First-principles data

At the GGA-PBEsol level, MnCoB3 in Cmcm shows a largest phonon-limited transport spin polarisation along any direction of 0.00 %, an unsigned mean current spin polarisation with phonon scattering alone of 0.00 % and a ρ$_{ph}$(300 K) along the most conductive axis of 48.09 μΩ·cm.
According to GGA-PBEsol, GdPt3 in Pm-3m has a largest phonon-limited transport spin polarisation along any direction of 0.00 %, an unsigned mean current spin polarisation with phonon scattering alone of 0.00 % and a ρ$_{ph}$(300 K) along the most conductive axis of 14.08 μΩ·cm.
According to GGA-PBEsol, L10 MnIr in #123 has a largest phonon-limited transport spin polarisation along any direction of 0.00 %, an unsigned mean current spin polarisation with phonon scattering alone of 0.00 % and a ρ$_{ph}$(300 K) along the most conductive axis of 8.65 μΩ·cm.
At the GGA-PBEsol level, MnNi$_7$As$_2$ in #139 shows a largest phonon-limited transport spin polarisation along any direction of 0.00 %, an unsigned mean current spin polarisation with phonon scattering alone of 0.00 % and a ρ$_{ph}$(300 K) along the most conductive axis of 28.80 μΩ·cm.
At the GGA-PBEsol level, MgMnGe in #129 shows a largest phonon-limited transport spin polarisation along any direction of 0.00 %, an unsigned mean current spin polarisation with phonon scattering alone of 0.00 % and a ρ$_{ph}$(300 K) along the most conductive axis of 72.56 μΩ·cm.
At the GGA-PBEsol level, FeIr$_5$ in #65 shows a largest phonon-limited transport spin polarisation along any direction of 0.00 %, an unsigned mean current spin polarisation with phonon scattering alone of 0.00 % and a ρ$_{ph}$(300 K) along the most conductive axis of 17.86 μΩ·cm.
According to GGA-PBEsol, η-Mn3N2 in I4/mmm has a largest phonon-limited transport spin polarisation along any direction of 0.00 %, an unsigned mean current spin polarisation with phonon scattering alone of 0.00 % and a ρ$_{ph}$(300 K) along the most conductive axis of 45.90 μΩ·cm.
According to GGA-PBEsol, YFeCo$_3$B in #191 has a largest phonon-limited transport spin polarisation along any direction of 0.00 %, an unsigned mean current spin polarisation with phonon scattering alone of 0.00 % and a ρ$_{ph}$(300 K) along the most conductive axis of 126.98 μΩ·cm.
According to GGA-PBEsol, Fe$_3$Sn$_4$ in #12 has a largest phonon-limited transport spin polarisation along any direction of 0.00 %, an unsigned mean current spin polarisation with phonon scattering alone of 0.00 % and a ρ$_{ph}$(300 K) along the most conductive axis of 34.78 μΩ·cm.
According to GGA-PBEsol, FePt$_5$Ga$_2$ in #65 has a largest phonon-limited transport spin polarisation along any direction of 0.00 %, an unsigned mean current spin polarisation with phonon scattering alone of 0.00 % and a ρ$_{ph}$(300 K) along the most conductive axis of 53.55 μΩ·cm.
At the GGA-PBEsol level, TaFePd$_6$ in #123 shows a largest phonon-limited transport spin polarisation along any direction of 0.00 %, an unsigned mean current spin polarisation with phonon scattering alone of 0.00 % and a ρ$_{ph}$(300 K) along the most conductive axis of 21.75 μΩ·cm.